DFT results

crystal & space group & theory & result \\
\hline
La2Au & Cmc21 & DFT-r2SCAN & states at Fermi level with spin-orbit coupling 0.91 per eV per atom \\
Ca3Pd6PtB2 & R-3m & DFT-r2SCAN & states at Fermi level with spin-orbit coupling 0.17 per eV per atom \\
GeNiSn & Pnma, No. 62 & DFT-r2SCAN & states at Fermi level with spin-orbit coupling 0.37 per eV per atom \\
BaIn$_3$Sn & Cmcm, No. 63 & DFT-r2SCAN & states at Fermi level with spin-orbit coupling 0.27 per eV per atom \\
Ta2S8At & I422 & r2SCAN+rVV10 & states at Fermi level with spin-orbit coupling 0.25 per eV per atom \\
HfZrTiZn & P4mm & DFT-r2SCAN & states at Fermi level with spin-orbit coupling 0.91 per eV per atom; cohesive energy with spin-orbit coupling 4.55 eV/atom \\
Au$_2$In$_7$Sr$_3$ & R$\bar{3}$m, No. 166 & DFT-r2SCAN & states at Fermi level with spin-orbit coupling 0.41 per eV per atom \\
CoIr$_3$Si$_2$ & Pmc2$_1$, No. 26 & DFT-r2SCAN & states at Fermi level with spin-orbit coupling 0.58 per eV per atom; cohesive energy with spin-orbit coupling 5.95 eV/atom \\
CoNi$_5$Pt$_6$ & Immm, No. 71 & DFT-r2SCAN & states at Fermi level with spin-orbit coupling 0.94 per eV per atom; cohesive energy with spin-orbit coupling 4.99 eV/atom \\
AgAuSn$_6$ & R$\bar{3}$, No. 148 & DFT-r2SCAN & states at Fermi level with spin-orbit coupling 0.43 per eV per atom \\
Sc5Sn3S & P63/mcm & DFT-r2SCAN & states at Fermi level with spin-orbit coupling 0.55 per eV per atom \\
Zr5Au3 & P63/mcm & DFT-r2SCAN & states at Fermi level with spin-orbit coupling 0.83 per eV per atom \\